Task: estimate the LDA result for RuIrAu2 (I-4m2).
Answer: formation energy 0.45 eV per atom

Task: estimate the LDA result for TiCu2 (P6/mmm).
Answer: formation energy -0.14 eV per atom

Q: What does HSE06 give for ScRhGa (P-6m2)?
A: The formation energy is -0.96 eV per atom.

Q: What does OFR2 give for Zr3ZnGa3Ge2 (P-62m) (remark: doubtful: it includes the strain energy of another functional's geometry)?
A: The formation energy is -0.46 eV per atom.

Q: What does LDA give for InPS2Se2 (C2) (remark: doubtful: it includes the strain energy of another functional's geometry)?
A: The formation energy is -0.32 eV per atom.

Task: estimate the HSE06 result for Hf2RuZn (Fm-3m).
Answer: formation energy -0.46 eV per atom

Task: estimate the GGA-PBEsol result for MgTiRhIn (F-43m).
Answer: formation energy -0.39 eV per atom

Task: estimate the MACE-MPA-0 (machine-learned potential) result for Ti3N2O3 (Cmcm).
Answer: formation energy -2.47 eV per atom

Task: estimate the LDA result for CdZn3Se3Te (P3m1).
Answer: formation energy -0.52 eV per atom

Q: What does r2SCAN+SOC give for Zr2CN (Pmma)?
A: The formation energy is -1.38 eV per atom.

Q: What does PET-OMat-S (machine-learned potential) give for RbBiS2 (R3m)?
A: The formation energy is -0.76 eV per atom.

Task: estimate the GGA-PBEsol result for Sc2RuIr (Fm-3m).
Answer: formation energy -0.80 eV per atom

Q: What does vdW-DF-cx give for LiZrIrSi (F-43m)?
A: The formation energy is -0.82 eV per atom.

Q: What does HSE06 give for IrCuAl4 (C2/m)?
A: The formation energy is -0.46 eV per atom.

Q: What does r²SCAN give for Cd3PClI2 (Pm)?
A: The formation energy is -0.72 eV per atom.

Q: What does LDA give for AgBO2 (I-42d)?
A: The formation energy is -1.77 eV per atom.